DFT results

α-quartz SiO2 in P3121, (0001) surface, 9.1 Å film | DFT (PBEsol) | mean distance to the nearest neighbour 1.595 Å | distance between the film's outermost nuclei 8.161 Å | shortest distance between two atoms 1.525 Å
ZnMg3Se4(11-20) surface in #166, film 7.6 angstroms in thickness | DFT (PBEsol) | mean distance to the nearest neighbour 2.513 Å | distance between the film's outermost nuclei 6.434 Å | shortest distance between two atoms 2.386 Å